Simulation summary

hydrogen interstitial (H_i) in a-In-Ga-Zn-O with In:Ga:Zn = 1:2:1, 32 potential electron traps sampled, Fermi level at the conduction band bottom / HISS (remark: a learned potential made the glass) / fraction of sites for which q = -1 is the stable charge state: 16 %
Ga DB (As_2O back-bonded) near Al2O3/In0.5Ga0.5As(001) with cation termination, 0.5 Å into the In0.5Ga0.5As from interface 2, the lower cation-terminated (001) face of In0.5Ga0.5As against Al2O3, total charge -1, reaction: Ga-H → H in one of that atom's back bonds / HISS (remark: one path at one site in one model; the bonds that change differ from those named; not checked against measurements) / energy of the initial state relative to the neutral passivated site alone and an electron at the conduction edge of In0.5Ga0.5As: 0.75 eV / energy of the transition state relative to the neutral passivated site alone and an electron at the conduction edge of In0.5Ga0.5As: 2.27 eV / energy of the final state relative to the neutral passivated site alone and an electron at the conduction edge of In0.5Ga0.5As: 1.79 eV
monoclinic gallium oxide, calcium-zinc pair (Ca(Ga)–Zn(Ga)), charge -1, spin 1/2, on the Ga site with 4 O at a mean 1.84 Å and the Ga site with 6 O at a mean 2.00 Å, about C1 symmetry, nucleus: Ga with 4 O at 1.81 to 1.86 Å, 1.86 Å from the atom with the most spin / HSE06 (remark: the isotropic part lacks core polarization) / ⁶⁹Ga isotropic hyperfine coupling: -78.0 MHz / anisotropic part (A∥ − a_iso)/2 of the ⁶⁹Ga hyperfine interaction: -1.07 MHz
ditungsten nitride in I4_1/amd, freestanding 0.39-nm-thick (001)-oriented thin film, 6 atomic layers, both faces W-terminated and cut 0.14 Å above the next N layer, T = 300 K, current along the less conductive in-plane <100> axis / r²SCAN (remark: not checked against measurements) / ballistic conductance per width G/W at -0.2 eV relative to the Fermi level: 1.81 G₀/nm / ballistic conductance per width G/W at -0.1 eV relative to the Fermi level: 1.31 G₀/nm / ballistic conductance per width G/W at +0.1 eV relative to the Fermi level: 2.90 G₀/nm / ballistic conductance per width G/W at +0.2 eV relative to the Fermi level: 2.87 G₀/nm
reaction Cu(hfac)(cod)* → Cu(cyclo[CH2CH2CHCHCH2CHCHCH])(hfac)* + H* on Al-terminated θ-CuAl2(001) precovered with 13.7 H per nm², 1.83 nm² cell, cod: 1,5-cyclooctadiene, hfac: hexafluoroacetylacetonate / r²SCAN+rVV10//rev-vdW-DF2 (remark: the same calculation in rev-vdW-DF2 missed its lab check on clean surfaces' barriers; the surface itself rearranges; the layer rearranges into a higher form than its reference, and a lower one may exist; an adsorbed state may be short-lived; it may split as it lands; may include a further rebuilding of the surface) / ETS − EIS, with the adsorbed reactant as initial state: 2.12 eV
InAlP2 (P-4m2) with 3.12% C substitution for P (6.8×10²⁰ cm⁻³), ordered alloy supercell, periodic charge-neutral doping, pristine r2SCAN lattice constants, SOC not included / HSE06 on r²SCAN geometries (remark: this method missed its lab check) / calculated Eg(charged) − Eg(neutral) for the undoped host with as many holes in jellium: -0.005 eV / optical effective mass of the undoped host with the same number of holes in a jellium background: 0.621 m_0 / unscreened intraband plasma energy ħω_p of the undoped host cell charged with an equal number of holes in jellium: 1.23 eV
(0001) surface of β-Si3N4 bearing 6.0 NH2 and 6.0 NH per square nanometer, band of the rock of NH2 bonded to Si (mixed with the motion of the slab's own bonds; Si-N stretch of NH2 bonded to Si; the higher in wavenumber of 2 such; 5 modes per cell) at the reacting site before the step N-MoF5* + N2H4 → N-MoF4(NHNH2)* + HF (earlier: MoF6 binds at N-H and loses F as HF; one surface proton had also moved), supercell cross-section 1.5 nm² / PBEsol (remark: not checked against measurements) / surface-normal component of the infrared intensity per cell: 57 km/mol
ordered Hf0.5Zr0.5O2 in Cmmm, potassium substitutional on zirconium (K(Zr)) / DD-RSH-CAM (remark: a further charge may be stable) / highest stable defect charge state: 1 e / lowest stable net charge: -3 e